Crystal; Symmetry; System; Functional; Result
tetragonal Zr5Te4; I4/m; substitutional Co impurity at the Zr site (Co(Zr)) (12-fold site), 1 in every 15 substituted; r²SCAN+rVV10; "density of electronic states g(E) within roughly 0.4 eV on either side of the Fermi level 0.532 states/eV per atom; spin polarisation near the Fermi level -0.56 %; M_tot per cell 2.062 μ_B; largest local magnetic moment (spin contribution) 2.002 μ_B"
PtCoO2 delafossite; -; substitutional Pb impurity at the Co site (Pb(Co)), 1 in every 7 substituted; r²SCAN; density of electronic states g(E) within roughly 0.4 eV on either side of the Fermi level 0.325 states/eV per atom
ZrTaSe4; P-3m1; Br substituting for Se (next to 3 Ta), 1 in 16; r²SCAN+D3(BJ); density of electronic states g(E) within roughly 0.4 eV on either side of the Fermi level 0.308 states/eV per atom
orthorhombic Ag2HgSnSe2Te2; Fmm2; substitutional Bi impurity at the Sn site (Bi(Sn)), 1 in every 4 substituted; MS-B86bl; density of electronic states g(E) within roughly 0.4 eV on either side of the Fermi level 0.299 states/eV per atom
cubic NbCo2Cu; Fm-3m; substitutional Au impurity at the Cu site (Au(Cu)), 1 in every 8 substituted; GGA-PBEsol; density of electronic states g(E) within roughly 0.4 eV on either side of the Fermi level 0.628 states/eV per atom
trigonal K3HfTa2O9; P-3m1; substitutional W impurity at the Ta site (W(Ta)), 1 in every 6 substituted; r²SCAN; density of electronic states g(E) within roughly 0.4 eV on either side of the Fermi level 0.360 states/eV per atom
orthorhombic La3Bi2Te; Immm; -; r²SCAN; density of electronic states g(E) within roughly 0.4 eV on either side of the Fermi level 0.403 states/eV per atom
tetragonal Mg2AgGeTe4; I-42m; substitutional Si impurity at the Ge site (Si(Ge)), 1 in every 5 substituted; MVS; density of electronic states g(E) within roughly 0.4 eV on either side of the Fermi level 0.247 states/eV per atom
ZrTiAu6; C2/m; -; r²SCAN; density of electronic states g(E) within roughly 0.4 eV on either side of the Fermi level 0.594 states/eV per atom
orthorhombic AgTaS3; Cmcm; substitutional Mg impurity at the Ag site (Mg(Ag)), 1 in every 6 substituted; r²SCAN; density of electronic states g(E) within roughly 0.4 eV on either side of the Fermi level 0.146 states/eV per atom
tetragonal Ni2CuAl; I-4m2; -; r²SCAN; density of electronic states g(E) within roughly 0.4 eV on either side of the Fermi level 0.664 states/eV per atom
monoclinic Sr3Cu2Sn7; P2/m; neutral Cu monovacancy (V(Cu)), supercell of 24 atoms; optB88-vdW; density of electronic states g(E) within roughly 0.4 eV on either side of the Fermi level 0.434 states/eV per atom